Simulation summary

r²SCAN gives Y4Nb2Sn3C3 (C2/c) an avg. Bader vol. (Y) of 15.2 Å^3, an avg. Bader vol. (Nb) of 15.6 Å^3, an avg. Bader vol. (Sn) of 31.4 Å^3 and an avg. Bader vol. (C) of 16.4 Å^3. r²SCAN gives Y3Cu8In (R3m) an avg. Bader vol. (Y) of 15.2 Å^3, an avg. Bader vol. (Cu) of 15.9 Å^3 and an avg. Bader vol. (In) of 21.5 Å^3. r²SCAN predicts that Ti2TaIr (P4_2/mmc) has an avg. Bader vol. (Ti) of 11.2 Å^3, an avg. Bader vol. (Ta) of 16.0 Å^3 and an avg. Bader vol. (Ir) of 26.1 Å^3. r²SCAN predicts that Rb3AgCd2F9 (P-3m1) has an avg. Bader vol. (Rb) of 25.5 Å^3, an avg. Bader vol. (Ag) of 14.6 Å^3, an avg. Bader vol. (Cd) of 13.6 Å^3 and an avg. Bader vol. (F) of 15.3 Å^3. r²SCAN gives CoNiSi4 (P4/mmm) an avg. Bader vol. (Co) of 13.2 Å^3, an avg. Bader vol. (Ni) of 13.5 Å^3 and an avg. Bader vol. (Si) of 12.3 Å^3. r²SCAN gives PdAu6 (R-3m) an avg. Bader vol. (Pd) of 15.5 Å^3 and an avg. Bader vol. (Au) of 17.5 Å^3. r2SCAN+rVV10 gives Fr2AgAsS4 (P-1) an avg. Bader vol. (Fr) of 41.5 Å^3, an avg. Bader vol. (Ag) of 22.2 Å^3, an avg. Bader vol. (As) of 14.3 Å^3 and an avg. Bader vol. (S) of 31.4 Å^3. r²SCAN gives CaZr4Zn5 (P4/mmm) an avg. Bader vol. (Ca) of 14.6 Å^3, an avg. Bader vol. (Zr) of 17.1 Å^3 and an avg. Bader vol. (Zn) of 22.0 Å^3. r²SCAN gives In4Ga3Sn2 (C2/c) an avg. Bader vol. (In) of 25.7 Å^3, an avg. Bader vol. (Ga) of 20.6 Å^3 and an avg. Bader vol. (Sn) of 28.0 Å^3. r²SCAN gives ScMgZr2C (P4/mmm) an avg. Bader vol. (Sc) of 13.1 Å^3, an avg. Bader vol. (Mg) of 9.9 Å^3, an avg. Bader vol. (Zr) of 27.8 Å^3 and an avg. Bader vol. (C) of 18.4 Å^3. r²SCAN gives YMg4Ag2 (P4_2/mnm) an avg. Bader vol. (Y) of 19.9 Å^3, an avg. Bader vol. (Mg) of 9.5 Å^3 and an avg. Bader vol. (Ag) of 47.7 Å^3. r2SCAN+rVV10 predicts that Y4SnSe2 (Cmcm) has an avg. Bader vol. (Y) of 19.4 Å^3, an avg. Bader vol. (Sn) of 45.5 Å^3 and an avg. Bader vol. (Se) of 31.8 Å^3. r²SCAN predicts that KTl2InF6 (P21/c) has an avg. Bader vol. (K) of 18.8 Å^3, an avg. Bader vol. (Tl) of 30.4 Å^3, an avg. Bader vol. (In) of 11.1 Å^3 and an avg. Bader vol. (F) of 16.1 Å^3. r²SCAN gives FrCu(SO4)2 (P-1) an avg. Bader vol. (Fr) of 40.8 Å^3, an avg. Bader vol. (Cu) of 9.8 Å^3, an avg. Bader vol. (S) of 3.7 Å^3 and an avg. Bader vol. (O) of 15.9 Å^3. r²SCAN predicts that BaTiO3 (C2/c) has an avg. Bader vol. (Ba) of 24.8 Å^3, an avg. Bader vol. (Ti) of 8.7 Å^3 and an avg. Bader vol. (O) of 18.5 Å^3. r²SCAN predicts that Au5GaSn4 (P1) has an avg. Bader vol. (Au) of 23.2 Å^3, an avg. Bader vol. (Ga) of 14.1 Å^3 and an avg. Bader vol. (Sn) of 20.8 Å^3.